Task: estimate the PET-OMat-S (machine-learned potential) result for a neutral S vacancy (next to 3 Ge) in SnGeSSe (space group Pm) (32-atom cell, from the pure elements) (remark: doubtful: it includes the strain energy of another functional's geometry).
Answer: formation energy E_f 2.06 eV

Task: estimate the DFT (PBEsol) result for alpha-MoGe2.
Answer: electronic density of states near the Fermi level (within about 0.4 eV) 0.145 states/eV per atom

Task: estimate the r2SCAN+D3(BJ)-ATM result for a two-dimensional crystal of Sb1 Sc1 Te3 (space group P2/m) (thickness of 3 layers).
Answer: cleavage energy E_cl 0.25 J/m2

Task: estimate the rev-vdW-DF2 result for V substituting for Zr in ZrWSe2Te2 (space group P3m1) (1 in 4).
Answer: cell length a 3.532 angstrom, lattice parameter c 13.60 angstrom, avg. dopant–NN distance (6 neighbors) 2.663 angstrom and relative change in volume per atom -2.169 %

Q: What does vdW-DF2 give for gallium replacing germanium (site 3 of 3) in Ge3 O8 Si1 (space group Pmmm) (1 of 12 replaced)?
A: The computed widest gap in the density of states around E_F is 2.235 eV and the computed gap between the highest occupied and lowest unoccupied levels is 0.000 eV.

Q: What does HSE06@PBE give for a (001)-oriented slab of ZrO2 (zirconium oxide) (ca. 8 Å thick, outermost zirconium exchanged for hafnium)?
A: The IP is 6.55 eV.

Task: estimate the PBE+D3(BJ) result for lead replacing indium (site 3 of 3) in In5Ga2P7 (indium gallium phosphide) (space group Cm) (1 of 10 replaced) (remark: doubtful: it includes the strain energy of another functional's geometry).
Answer: substitution energy E_sub 1.50 eV

Task: estimate the MACE-MPA-0 (machine-learned potential) result for a (100)-oriented O2 Si1 surface (space group P2_1) (slab thickness = 13.1 Å).
Answer: specific surface energy 1.69 J/m2
In the lab, O2 Si1 (amorphous) shows a mean surface energy of 0.259 J/m² (296 K, surface enthalpy, dried precipitated silica gel, heat of solution calorimetry).

Task: estimate the DFT (PBE) result for sulfur replacing bromine in Br1 La1 Se1 (space group Pnma) (S doping level: 25%).
Answer: net spin magnetization integrated over the cell 0.964 μ_B and maximum site-projected spin moment 0.349 μ_B

Q: What does PET-OMat-S (machine-learned potential) give for a (11-20)-oriented S1 Se1 Zn2 surface (space group P3m1) (slab thickness = 5.8 Å)?
A: The specific surface energy is 0.32 J/m2.

Q: What does DFT (PBE) give for the Sc-Ta-Fe-Pt compound ScTaFe3Pt3 (space group P-4m2) (with -1% equibiaxial strain applied parallel to (001))?
A: The electronic density of states near the Fermi level (within about 0.4 eV) is 0.682 states/eV per atom, the spin polarization near the Fermi level is -73.38 % and the maximum site-projected spin moment is 2.279 μ_B.

Task: estimate the SevenNet-l3i5 (machine-learned potential) result for a neutral Ti vacancy in HfTiN2 (space group P4/mmm) (under +2% of biaxial strain in the (001) plane, 32-atom cell, from the pure elements).
Answer: formation energy E_f 2.40 eV

Q: What does DFT (LDA) give for Al1 As1 Ga2 In1 Sb3 (space group Cm)?
A: The V/N is 27.7 A^3/atom.

Task: estimate the DFT (PBEsol) result for the (0001) surface of hexagonal Na3Sb (space group P63/mmc) (14.3 Å film).
Answer: IP 2.84 eV
As measured, Na3Sb (P63/mmc) has an ionisation energy of 3.1 eV (film, photoelectric threshold energy, photoemission threshold).

Task: estimate the DFT (PBEsol) result for I1 Na1 O3 (space group P2_13).
Answer: density 4.218 g/cm3, mean nearest-neighbour distance 1.949 angstrom, cell length a 6.779 angstrom and mean nearest-neighbour (NN) distance of iodine for a coordination number of 3 1.833 angstrom
Measurements on I1 Na1 O3 (orthorhombic, Pnma) find a density of 4.277 g/cm³.

Q: What does PET-OMAD-S (machine-learned potential) give for a (100)-oriented theta-Al2O3 surface (slab thickness = 22.9 Å)?
A: The specific surface energy is 0.73 J/m2.
Experiment gives Al2O3 (phase not stated) a mean surface energy of 0.905 J/m² (face).